Calculations on substitutional Mn on the Cu site at the (111) extrinsic stacking fault in Cu (Fm-3m, cubic) with PBEsol on r²SCAN geometries (remark: not checked against measurements) yield an E_seg at the site nearest the fault plane, negative for binding of -0.012 eV. Calculations on Nb replacing Ti at the I2 fault, (0001) plane, in Ti (P6_3/mmc, hexagonal) with DFT-r2SCAN (remark: not checked against measurements) yield an E_seg at the site nearest the fault plane, negative for binding of -0.222 eV. With RPBE on r²SCAN geometries, we obtain for interstitial boron at a coherent (112) twin boundary in W (Im-3m, cubic) (remark: not checked against measurements; may not be converged with the cell's size) a segregation energy at the lowest-energy site in the fault (negative = bound) of -1.532 eV. With PBEsol on r²SCAN geometries, we obtain for interstitial boron at a coherent (111) twin boundary in Ru (Fm-3m, cubic) (remark: not checked against measurements) a segregation energy at the lowest-energy site in the fault (negative = bound) of 0.814 eV and a segregation energy at the lowest-energy site near the fault (negative = bound) of 0.023 eV. With PBEsol on r²SCAN geometries, we obtain for silicon on the niobium sublattice at the γus configuration for (110) slip by 1/2[1-11] in Nb (Im-3m, cubic) (remark: not checked against measurements) an E_seg at the site nearest the fault plane, negative for binding of -0.174 eV. Calculations on Mn substituting for Ga at the (110) antiphase boundary in GaP (F-43m, cubic) (after a lateral shift from the ideal structure, charge state -1) with PBEsol on rescaled r²SCAN geometries (VASP) (remark: not checked against measurements; the reference site may not be converged) yield an E_seg at the site nearest the fault plane, negative for binding of 0.377 eV and a segregation energy at the lowest-energy site near the fault (negative = bound) of -0.113 eV. Calculations on Li substituting for Zn at an IDB*-type inversion domain boundary on (10-10) in ZnO (P6_3mc, hexagonal) (charge state -1) with PBEsol on r²SCAN geometries (remark: not checked against measurements) yield an E_seg at the site nearest the fault plane, negative for binding of -0.058 eV. Calculations on Ge substituting for In at the (111) coherent twin boundary in InAs (F-43m, cubic) (rotational twin, defect charge q = +1) with PBEsol on r²SCAN geometries (remark: not checked against measurements) yield a dopant segregation energy at the site closest to the fault plane, taken from the side of the polar fault with the lower dopant energy, negative values meaning segregation is favored of 0.019 eV and a minimum segregation energy over sites near the planar fault, for the side of the polar fault on which the defect has the lower energy, negative if bound to the fault of -0.004 eV. With PBEsol on r²SCAN geometries, we obtain for Mn substituting for Mo at the (112) coherent twin boundary in Mo (Im-3m, cubic) (remark: not checked against measurements; this method finds another magnetic state) an E_seg at the site nearest the fault plane, negative for binding of -0.082 eV and a segregation energy at the lowest-energy site near the fault (negative = bound) of -0.183 eV. With r²SCAN (VASP), we obtain for one As atom replacing one C atom at the (5,3)-type triple Shockley SF on (0001) in SiC (P6_3mc, hexagonal) (4H stacking, Zhdanov indices ordered towards the Si face, total charge +1 e) (remark: not checked against measurements; uncertain by about 0.01 eV from the potential step across the fault) an energy change on moving the guest from a bulk cubic site on its lower-energy side of the polar fault to the site nearest the fault plane (negative if bound) of 0.235 eV and an energy change on moving the guest from a bulk cubic site on its lower-energy side of the polar fault to the lowest-energy site near the fault (negative if bound) of 0.109 eV. With RPBE on r²SCAN geometries, we obtain for Ir-site V at the energy barrier top for 1/6[11-2] shear on (111) in Ir (Fm-3m, cubic) (remark: not checked against measurements) an E_seg at the site nearest the fault plane, negative for binding of 0.094 eV and a segregation energy at the lowest-energy site near the fault (negative = bound) of -0.144 eV. Calculations on Y on Al's site at the intrinsic stacking fault on (111) in Al (Fm-3m) with PBEsol on rescaled r²SCAN geometries (VASP) (remark: not checked against measurements) yield an E_seg at the site nearest the fault plane, negative for binding of -0.252 eV. Calculations on Sc substituting for one Co atom at a depth of 0.7 Å in Si-terminated CoSi2(111) (Sc displaced from the lattice site after relaxation) with rev-vdW-DF2 (remark: this method missed its lab check on pure metals; the thin clean slab is slightly more stable with its upper planes slid; metastable, as a structure with a displaced host atom lies lower; reference state: a host atom moved far off its site) yield a solute segregation energy (zero at the corresponding site 3.8 Å deep, negative where this site is more stable) of -1.24 eV. With rev-vdW-DF2, we obtain for a single Ge-for-Si substitution 0.6 Å beneath the terminating Ni layer of δ-Ni2Si(100) (lattice parameters b < a < c) (remark: this method missed its lab check on pure metals) a solute segregation energy (zero at the corresponding site 3.5 Å deep, negative where this site is more stable) of -0.55 eV. With PBEsol on r²SCAN geometries, we obtain for Sn_N at the PSF on the (11-20) plane in AlN (P6_3mc, hexagonal) (displacement vector 1/2[1-101], charge state -1) (remark: not checked against measurements) an E_seg at the site nearest the fault plane, negative for binding of -1.915 eV. Calculations on interstitial hydrogen at a coherent (111) twin boundary in C (Fd-3m, cubic) (charge state +1) with DFT-r2SCAN (remark: not checked against measurements) yield a segregation energy at the lowest-energy site in the fault (negative = bound) of -0.255 eV.